Crystal & Symmetry & System & Method & Remark & Result \\
\hline
Pb₄CdSTe₄ & R3̄m & +3% uniaxial strain along [1-100] & PBEsol & - & energy relative to the unstrained cell 3.855 meV/atom; uniaxial stress, positive in tension 1.330 GPa \\
ordered Si₀.₂₅Ge₀.₇₅ & R3m & +3% biaxial strain in the (0001) plane & LDA & - & energy relative to the unstrained cell 21.09 meV/atom; mean in-plane stress, positive in tension 4.831 GPa \\
HfRhNiCu & Pmmm & +0.8% biaxial strain in the (001) plane & PET-OMat-S (machine-learned potential) & - & energy relative to the unstrained cell 1.598 meV/atom; mean in-plane stress, positive in tension 2.330 GPa \\
O3-NaCoO₂ & R3̄m & -2% biaxial strain in the (0001) plane & PBEsol & - & energy relative to the unstrained cell 9.233 meV/atom \\
GaAl₃N₃As & P3m1 & -2.4% biaxial strain in the (0001) plane, other dimensions held & HSE06 & doubtful & energy relative to the unstrained cell 16.87 meV/atom \\
ordered Cd₀.₂Mg₀.₆Zn₀.₂S₀.₄Te₀.₆ & Cm & -2.4% biaxial strain in the (001) plane, other dimensions held & MACE-MPA-0 (machine-learned potential) & - & energy relative to the unstrained cell 10.34 meV/atom; mean in-plane stress, positive in tension -2.467 GPa \\
In₅AlP₄As₂ & P3m1 & +1.6% biaxial strain in the (0001) plane & GFN1-xTB (tight binding) & - & energy relative to the unstrained cell 4.698 meV/atom; mean in-plane stress, positive in tension 1.788 GPa \\
AlIn₃N₂PAs & P1 & -2% uniaxial strain along [001] & PET-MAD-S 1.6 (machine-learned potential) & - & energy relative to the unstrained cell 2.896 meV/atom; uniaxial stress, positive in tension -2.449 GPa \\
ScGaAlN₃ & Imm2 & +1.5% uniaxial strain along [010], other dimensions held & PET-OMat-S (machine-learned potential) & - & energy relative to the unstrained cell 2.117 meV/atom; uniaxial stress, positive in tension 4.392 GPa \\
SrLa2S2F4 & I4/mmm & +1% biaxial strain in the (001) plane, other dimensions held & PET-MAD-S 1.6 (machine-learned potential) & - & energy relative to the unstrained cell 2.274 meV/atom; mean in-plane stress, positive in tension 1.964 GPa \\
tetragonal scheelite BiVO₄ & - & -2% biaxial strain in the (001) plane & PBEsol & - & energy relative to the unstrained cell 7.291 meV/atom; mean in-plane stress, positive in tension -4.729 GPa \\
ScZrRuPt & F4̄3m & +1% biaxial strain in the (001) plane & HSE06 & doubtful & energy relative to the unstrained cell -2.736 meV/atom \\
RbMgTlF₄ & I4mm & +1.2% biaxial strain in the (001) plane & PBEsol & - & energy relative to the unstrained cell 1.347 meV/atom; mean in-plane stress, positive in tension 1.081 GPa \\
Sc₃N₂ & P3̄m1 & +1% biaxial strain in the (0001) plane & PET-OMat-S (machine-learned potential) & - & energy relative to the unstrained cell 2.869 meV/atom; mean in-plane stress, positive in tension 3.182 GPa \\
Al₂O₃ & R3m & +1.5% biaxial strain in the (0001) plane & PET-MAD-S 1.6 (machine-learned potential) & - & energy relative to the unstrained cell 7.148 meV/atom; mean in-plane stress, positive in tension 8.140 GPa \\
Si4GeSn3 & Cmm2 & +4.5% biaxial strain in the (001) plane, other dimensions held & HSE06 & - & energy relative to the unstrained cell 46.14 meV/atom; mean in-plane stress, positive in tension 5.842 GPa \\